DFT results

Q: What does DFT-r2SCAN give for CNSi2Ti4 (P-3m1)?
A: The C33 is 361.0 GPa, the C44 is 159.3 GPa, the polycrystalline Poisson's ratio ν (Hill average) is 0.215, the longitudinal acoustic velocity (polycrystalline average) is 8.838 km/s, the S-wave velocity of the polycrystalline material is 5.326 km/s and the θD from elastic constants is 754.5 K.

Q: What does DFT-HSE06 give for V2ZnZr3 (P4/mmm) (remark: not the ground state; doubtful: it relaxed to a cell whose proportions differ from the given one's by over 8%)?
A: The C33 is 170.2 GPa, the C44 is 38.55 GPa, the polycrystalline Poisson's ratio ν (Hill average) is 0.324, the longitudinal acoustic velocity (polycrystalline average) is 5.130 km/s, the S-wave velocity of the polycrystalline material is 2.620 km/s and the θD from elastic constants is 329.7 K.

Q: What does DFT-PBEsol give for Ag3CoZn4 (P4/mmm)?
A: The C33 is 140.1 GPa, the C44 is 69.05 GPa, the polycrystalline Poisson's ratio ν (Hill average) is 0.341, the longitudinal acoustic velocity (polycrystalline average) is 4.435 km/s, the S-wave velocity of the polycrystalline material is 2.177 km/s and the θD from elastic constants is 300.7 K.

Q: What does DFT-PBEsol give for BaGa2MgZn2 (P-3m1)?
A: The C33 is 83.45 GPa, the C44 is 28.23 GPa, the isotropically averaged Drude plasma energy is 4.489 eV, the ħω_p,ab is 4.738 eV, the Drude ħω_p (c-axis component) is 3.941 eV and the directionally averaged resistivity–mean free path product is 15.95 10⁻¹⁶ Ω m².

Q: What does DFT-PBEsol give for Ag2GeSc (P4/mmm)?
A: The C33 is 118.4 GPa, the C44 is 37.59 GPa, the isotropically averaged Drude plasma energy is 5.455 eV, the ħω_p,ab is 5.187 eV, the Drude ħω_p (c-axis component) is 5.956 eV and the directionally averaged resistivity–mean free path product is 10.76 10⁻¹⁶ Ω m².

Task: estimate the DFT-PBEsol result for InO2Ti4Zn (P-6m2).
Answer: C33 250.4 GPa, C44 92.22 GPa, polycrystalline Poisson's ratio ν (Hill average) 0.284, longitudinal acoustic velocity (polycrystalline average) 6.324 km/s, S-wave velocity of the polycrystalline material 3.472 km/s and θD from elastic constants 486.1 K

Task: estimate the DFT-PBEsol result for Ta3TiW4 (P4/mmm).
Answer: C33 340.2 GPa, C44 60.65 GPa, polycrystalline Poisson's ratio ν (Hill average) 0.371, longitudinal acoustic velocity (polycrystalline average) 4.466 km/s, S-wave velocity of the polycrystalline material 2.019 km/s and θD from elastic constants 267.4 K

Q: What does DFT-PBEsol give for CsF6KSe (P312)?
A: The C33 is 16.09 GPa, the C44 is 7.50 GPa, the polycrystalline Poisson's ratio ν (Hill average) is 0.328, the longitudinal acoustic velocity (polycrystalline average) is 2.878 km/s, the S-wave velocity of the polycrystalline material is 1.456 km/s and the θD from elastic constants is 172.4 K.

Q: What does DFT-HSE06 give for HMo2 (I4_1/amd)?
A: The C33 is 422.3 GPa, the C44 is 71.04 GPa, the polycrystalline Poisson's ratio ν (Hill average) is 0.344, the longitudinal acoustic velocity (polycrystalline average) is 6.242 km/s, the S-wave velocity of the polycrystalline material is 3.043 km/s and the θD from elastic constants is 456.7 K.

Task: estimate the DFT-PBEsol result for Hf2InN (P6_3/mmc).
Answer: C33 255.4 GPa, C44 102.9 GPa, polycrystalline Poisson's ratio ν (Hill average) 0.241, longitudinal acoustic velocity (polycrystalline average) 4.844 km/s, S-wave velocity of the polycrystalline material 2.829 km/s and θD from elastic constants 367.5 K

Q: What does DFT-PBEsol give for Bi2LaLi2Na (P-3m1)?
A: The C33 is 63.04 GPa, the C44 is 32.15 GPa, the polycrystalline Poisson's ratio ν (Hill average) is 0.186, the longitudinal acoustic velocity (polycrystalline average) is 3.431 km/s, the S-wave velocity of the polycrystalline material is 2.130 km/s and the θD from elastic constants is 238.6 K.

Q: What does rVV10 give for Hf3Se5Te3W (P3m1)?
A: The C33 is 46.19 GPa, the C44 is 13.61 GPa and the polycrystalline Poisson's ratio ν (Hill average) is 0.235.

Q: What does DFT-PBEsol give for CdCsI6Y (P312)?
A: The C33 is 9.80 GPa, the C44 is 3.88 GPa, the polycrystalline Poisson's ratio ν (Hill average) is 0.350, the longitudinal acoustic velocity (polycrystalline average) is 1.877 km/s, the S-wave velocity of the polycrystalline material is 0.902 km/s and the θD from elastic constants is 82.73 K.

Task: estimate the DFT (LDA) result for GaRhSr (P4/nmm).
Answer: C33 60.39 GPa, C44 24.81 GPa, polycrystalline Poisson's ratio ν (Hill average) 0.247, longitudinal acoustic velocity (polycrystalline average) 3.782 km/s, S-wave velocity of the polycrystalline material 2.193 km/s and θD from elastic constants 257.8 K

Q: What does DFT-PBEsol give for C4NbSi2W (P3m1)?
A: The C33 is 467.7 GPa, the C44 is 13.42 GPa and the polycrystalline Poisson's ratio ν (Hill average) is 0.387.

Task: estimate the LC-ωPBE result for LiInGeF6 (P312).
Answer: C33 43.69 GPa, C44 7.76 GPa, polycrystalline Poisson's ratio ν (Hill average) 0.328, longitudinal acoustic velocity (polycrystalline average) 3.367 km/s, S-wave velocity of the polycrystalline material 1.704 km/s and θD from elastic constants 226.2 K